First-principles data

Calculations on Ba3SrRu2O9 (P-3m1) with r²SCAN yield a ΔEf of -2.3 eV/atom.
Calculations on C₁₄H₂₄N₆O₁₂S₂Zn (P1̄, No. 2) with r2SCAN+rVV10 shifted to the HSE06 gap yield a refractive index in the long-wavelength limit of 1.78, an electronic part of the relative permittivity (εel) of 3.18, a n(589 nm) of 1.86, a long-wavelength refractive-index anisotropy of 0.407, a birefringence at 589 nm of 0.534 and an Abbe number (νd) of 10.
Calculations on DySBr (Pmmn, No. 59) with r2SCAN+rVV10 yield an elastic constant C44 of 9.9 GPa, an elastic constant C55 of 15.0 GPa and an elastic constant C66 of 25.6 GPa.
With r2SCAN+U shifted to the HSE06 gap, we obtain for Y₂NiPdO₆ (C2/m, No. 12) an absorption threshold for vertical transitions at α = 1 μm⁻¹ of 3.12 eV, a calculated absorption edge offset above Eg of 0.19 eV, an absorption threshold for vertical transitions at α = 10 μm⁻¹ of 3.26 eV, an absorption coefficient at 589 nm from direct transitions of 0.00 per μm and an ideal solar cell efficiency η (thickness L = 0.5 μm, direct absorption) of 3.2 %.
With r²SCAN, we obtain for CaZn₄ (I4/mmm, No. 139) a PDOS(EF) of calcium 3d orbitals per eV per atom of Ca of 0.44 and a PDOS(EF) of zinc 3d orbitals per eV per atom of Zn of 0.006.
Calculations on Ba₅SiBi₂ (Pnma, No. 62) with r2SCAN shifted to the HSE06 gap+SOC yield a refractive index in the long-wavelength limit of 3.67, an electronic part of the relative permittivity (εel) of 13.5, a n(589 nm) of 3.20, a long-wavelength refractive-index anisotropy of 0.257, a birefringence at 589 nm of 0.459 and an absorption threshold for vertical transitions at α = 1 μm⁻¹ of 0.73 eV.
With r2SCAN+SOC, we obtain for NaLi2Tl3Br6 (C2/m) an electronic band gap at the r2SCAN+SOC level of 2.44 eV.
Calculations on Ca2BiTaO6 (R-3) with r2SCAN shifted to the HSE06 gap yield a refractive index in the long-wavelength limit of 2.17, an electronic part of the relative permittivity (εel) of 4.73, a n(589 nm) of 2.26, a long-wavelength refractive-index anisotropy of 0.036, a birefringence at 589 nm of 0.028 and an Abbe number (νd) of 19.
Calculations on AuSn₂Te (R3m, No. 160) with r2SCAN+rVV10 yield a nearest-neighbour Au–Sn distance of 2.83 Å and a nearest-neighbour Sn–Te distance of 3.11 Å.
Calculations on NaAgSr₂Cl₆ (R3, No. 146) with r2SCAN+rVV10 yield a mean atomic volume of 28 Å³ per atom.
With r2SCAN shifted to the HSE06 gap, we obtain for Ba2AlTeO6 (R-3m) a refractive index in the long-wavelength limit of 1.98, an electronic part of the relative permittivity (εel) of 3.94, a n(589 nm) of 2.03, a long-wavelength refractive-index anisotropy of 0.022, a birefringence at 589 nm of 0.023 and an Abbe number (νd) of 31.
With r²SCAN, we obtain for ZrTaC₂ (R3̄m, No. 166) a bulk modulus K of 284 GPa.
Calculations on Tl₂PaTe₃ (C2/m, No. 12) with r2SCAN+rVV10 yield a mean atomic volume of 36 Å³ per atom.
With r2SCAN+rVV10, we obtain for NaCaHgBi (F-43m) an energy separation between the two highest valence bands of 0.93 eV.
Calculations on MgIrBr6 (C2/m) with HSE yield a magnitude of the largest Ir magnetic moment within atomic spheres of 0.59 Bohr magnetons.
With r²SCAN, we obtain for RhAg₃Zn₄ (P4/mmm, No. 123) a bulk modulus K of 120 GPa.
With r²SCAN, we obtain for MoIr2 (Cmcm) an optical dielectric constant (real part, 633 nm) of 11 and an imaginary part of the dielectric constant at a wavelength of 633 nm of 39.
Calculations on CaMgSe₂ (R3̄m, No. 166) with r2SCAN+SOC yield a valence-band ΔSO of 0.40 eV, a valence-band spin-splitting energy of 0.00 meV, a valence-band spin-splitting constant of 0.00 eV Å, a conduction-electron spin splitting of 0.00 meV and a linear spin-splitting coefficient of the conduction band of 0.00 eV Å.
With r²SCAN, we obtain for Ca₂Ni (Cmcm, No. 63) a density of states at the Fermi level of 0.60 per eV per atom.
With HSE, we obtain for Tl2Mn3F8 (C2/m) a calculated lowest direct bandgap of 4.38 eV and a calculated band gap including spin-orbit coupling of 4.13 eV.
Calculations on TlMgCrF₆ (Ima2, No. 46) with r2SCAN+U yield a mean atomic volume of 15 Å³ per atom.
With r²SCAN, we obtain for ScHf₄Ru₅ (P4/mmm, No. 123) a nearest-neighbour Hf–Ru distance of 2.74 Å and a nearest-neighbour Sc–Ru distance of 2.82 Å.
With r²SCAN, we obtain for NaBa₃IrO₆ (R3̄c, No. 167) a Na-site Vzz of -1.78 ×10²¹ V/m², a Na-site field-gradient asymmetry parameter of 0.19, an unsigned quadrupole coupling constant (QCC) of Na of 4.47 MHz, a highest NQR transition frequency for Na of 2.25 MHz, a Ba-site Vzz of -13.7 ×10²¹ V/m² and a Ba-site field-gradient asymmetry parameter of 0.75.
With r2SCAN+U, we obtain for GaCrAsO₆ (P4₂nm, No. 102) a mean atomic volume of 9 Å³ per atom.
With r²SCAN, we obtain for CaPtAu2Ga4 (R-3m) a mean Bader atomic volume of calcium of 13.9 Å³, a mean Bader atomic volume of platinum of 23.1 Å³, a mean Bader atomic volume of gold of 28.8 Å³ and a mean Bader atomic volume of gallium of 15.7 Å³.
Calculations on VCuSi₂ (P4/nmm, No. 129) with r²SCAN yield a ΔEf of -0.3 eV/atom.
With r²SCAN, we obtain for ScRu2In (Fm-3m) a 5p orbital population per In atom (occupied states) of 2.1 and a centroid of the occupied In 5p PDOS (EF = 0) of -2.88 eV.
Calculations on NpFe₂Si₂ (I4/mmm, No. 139) with r²SCAN yield a density of states at the Fermi level of 0.44 per eV per atom.
With r2SCAN+U, we obtain for Gd₃MoO₇ (P2₁2₁2₁, No. 19) an effective hole mass parallel to b of 2.3 m0, a hole eff. mass (c direction) of 12 m0 and an a-axis hole mass mh,a of 23 m0.
Calculations on Hf₁₂In₃Al (P4/mmm, No. 123) with r²SCAN yield a position of the reflectivity dip of 720 nm and a dip reflectivity R_dip of 58 %.
With r2SCAN+rVV10, we obtain for Ba₂SrSb₂ (P3̄m1, No. 164) an elastic constant C11 of 48.2 GPa, an elastic constant C12 of 27.0 GPa, an elastic constant C13 of 18.2 GPa, an elastic constant C33 of 45.1 GPa, an elastic constant C44 of 16.0 GPa and an elastic constant C14 of -5.1 GPa.
With r2SCAN+U, we obtain for NiAsO₄ (I4₁md, No. 109) a spontaneous magnetization of 0.21 T.